DFT results

When an In atom (bonded to 6 O; 3.81 Å from the defect) at interstitial H (charge +1; as a hydroxyl; nearest metals Zn at 2.4 Å, In at 2.6 Å, Ga at 2.7 Å, In at 3.1 Å and In at 3.1 Å) in amorphous InGaZnO_x (In/Ga/Zn molar ratio 3/1/1) is calculated with LAK on r2SCAN geometries (remark: such values missed their lab check, which had only other elements; a learned potential made the glass), the ¹¹⁵In C_Q is 109 MHz.